Computed values

optB88-vdW//rev-vdW-DF2 predicts that the bond scission of adsorbed CHCHCHCHC(CH)O that gives CHCHCHCHC(C)O* and H* on iridium (211) (remark: the same calculation in rev-vdW-DF2 missed its lab check) has an activation energy from the adsorbed reactant of 1.12 eV.
r2SCAN+rVV10//rev-vdW-DF2 gives breakdown of Pt(CH2)(CH3) already adsorbed on platinum (111) into Pt(CH3)* and CH2* (remark: the same calculation in rev-vdW-DF2 missed its lab check) an activation energy from the adsorbed reactant of 0.76 eV.